When MnNiSnO4 (Imma) is calculated with r²SCAN, the magnetization M is 0.0 Bohr magnetons per atom. We ran PW91 on L12 Ni3Fe (Pm-3m) and found that its magnetization M is 1.2 Bohr magnetons per atom. In the lab, it shows a saturation moment per atom of 1.2 μB (Cu3Au type, ordered, approximate). When SrFe3V4O12 (C2/m) is calculated with r²SCAN, the magnetization M is 0.2 Bohr magnetons per atom. When Mn₅NiSnGe (Amm2, no. 38) (-1.5% [001] uniaxial strain) is calculated with PBEsol, the magnetization M is 1.1 Bohr magnetons per atom. When Li3FeN2 (Ibam) (+1% uniaxial strain along [010]) is calculated with PBEsol, the magnetization M is 0.1 Bohr magnetons per atom. We ran LDA on Cr₂CO (R3̄m, no. 166) (remark: not the ground state) and found that its magnetization M is 0.4 Bohr magnetons per atom. We ran PBE on Ta2CrC3 (C2/m) (on the lattice of Ta2WC3) and found that its magnetization M is 0.4 Bohr magnetons per atom. When TaVSe₅ (Pmc2₁, no. 26) is calculated with PBEsol, the magnetization M is 0.1 Bohr magnetons per atom.